crystal & case & theory & remark & O–O bond length [Å] & highest harmonic vibrational frequency of the defect atoms (host fixed) [cm-1] & mean atoms-in-molecules (AIM) charge of that oxygen [e] \\
\hline
self-trapped holes (a peroxide at charge +2) in amorphous Ga-Zn oxide (Ga:Zn = 1:1) & charge +2, as a peroxide ion, with O bonded to Ga at 2.09 Å, Ga at 2.18 Å, Zn at 2.29 Å, and O bonded to Zn at 1.97 Å, Zn at 2.03 Å, Zn at 2.07 Å & DFT (r2SCAN) & a learned potential made the glass; the holes would rather be in the valence band & 1.498 & 810 & -0.71 \\